DFT results

Q: What does r2SCAN+rVV10 give for the reaction O-SiH3* + Me2NNH2 → O-SiH2(NHNMe2)* + H2 (co-reactant's ligand exchange; following O-H* + SiH3(NiPr2) → O-SiH3* + HNiPr2; the grafted Si is bonded to one O of the surface) on SiO2(101) (α-cristobalite, 4.9 single silanols/nm²) (A_cell = 1.63 nm²)?
A: The E_HOMO − E_vac of the slab after the reaction step with any gaseous product removed is -5.79 eV, the E_LUMO − E_vac of the slab after reaction, with any gaseous byproduct removed is -1.18 eV and the change in slab dipole per cell along the outward normal from before to after the step, once any volatile product has left is 0.39 e Å.

Task: estimate the r2SCAN+rVV10 result for the etch step (*N)2(*NH)TiF + HCl(g) → (*N)2TiClF···*NH2 (HCl adding across the Ti-N back bond (to *NH); Ti in place of the reacting Si atom) on (0001) surface of β-Si3N4 terminated by NH2 (6.0 nm⁻²) and NH (6.0 nm⁻²) (A_cell = 1.50 nm²).
Answer: position of the slab's highest filled level prior to reaction, with the vacuum level set to zero -4.51 eV, position of the slab's lowest empty level prior to reaction, with the vacuum level set to zero -1.59 eV, vacuum-referenced energy of the slab's highest occupied state after reaction and desorption of any volatile product -5.09 eV and E_LUMO of the reacted slab (E_vac = 0, any gas product removed) -2.70 eV

Q: What does r2SCAN+rVV10 give for the etch step (*Si)(*SiH)2SiH → the surface without it + SiH2(g) (SiH2 leaving, with its neighbour's H) on Si(110), with one H on each top Si atom (1.25 nm² cell) (remark: for the first to leave a perfect terrace; its k-points omit Γ, so the gap may be too wide)?
A: The vacuum-referenced energy of the slab's highest occupied state after reaction and desorption of any volatile product is -5.32 eV and the E_LUMO of the reacted slab (E_vac = 0, any gas product removed) is -4.08 eV.

Task: estimate the r2SCAN+rVV10 result for the etch step HF(g) → F (on 1 Al) + H (on 1 O) (HF splitting its H-F bond, starting over Al and O) on α-Al2O3(1-102) hydroxylated to 4.1 terminal OH and 4.1 bridging OH per nm² (A_cell = 1.22 nm²).
Answer: position of the slab's highest filled level prior to reaction, with the vacuum level set to zero -6.53 eV, position of the slab's lowest empty level prior to reaction, with the vacuum level set to zero -1.34 eV and dipole change Δμ per cell along the outward surface normal (adsorbed-product state minus starting surface) -0.23 e Å

Task: estimate the r2SCAN+rVV10 result for the etch step *SnF2 + HCl(g) → *SnF2-Cl + H (on 1 O) (HCl splitting its H-Cl bond) on fluorinated rutile SnO2(110) (4.7 nm⁻² terminal F, 4.7 nm⁻² bridging F) (initial Sn coordination: O at 2.02, O at 2.02, O at 2.03, O at 2.03, F at 2.08, F at 2.08 Å, lateral cell area 1.29 nm²) (remark: sensitive to the slab's thickness).
Answer: position of the slab's highest filled level prior to reaction, with the vacuum level set to zero -9.97 eV, position of the slab's lowest empty level prior to reaction, with the vacuum level set to zero -7.81 eV and change in the slab's outward dipole per simulation cell on going from the unreacted surface to the saddle point 0.01 e Å

Task: estimate the r2SCAN+rVV10 result for the etch step (*Ge)(*Si)GeH2 + H(g) → (*Si)GeH3 + *Ge• (H• breaking the Ge-Ge back bond; once the site has reacted with 1 H2) on hydrogen-passivated Si0.5Ge0.5(100)-2×1 surface with a single H bonded to every dimer atom (at a site with one Ge that starts bonded to H at 1.53, H at 1.54, Si at 2.39 and Ge at 2.43 Å, whose 2.43 Å bond breaks, 1.22 nm² cell) (remark: its k-points omit Γ, so the gap may be too wide; one random arrangement of the alloy).
Answer: position of the slab's highest filled level prior to reaction, with the vacuum level set to zero -5.07 eV and position of the slab's lowest empty level prior to reaction, with the vacuum level set to zero -3.31 eV